{"formula": "TlScGeBr6", "sg": "P312, No. 149", "xc": "r²SCAN+rVV10", "electron band mass [m_0]": 7.10}
{"formula": "K3Nb2S11", "sg": "C2/c, No. 15", "xc": "r²SCAN+rVV10", "electron band mass [m_0]": 6.30}
{"formula": "cubic rubidium borohydride", "sg": "F-43m, No. 216", "xc": "r²SCAN", "electron band mass [m_0]": 0.66}
{"formula": "Rb2Na3IO6", "sg": "C2/m", "xc": "r²SCAN", "electron band mass [m_0]": 0.51}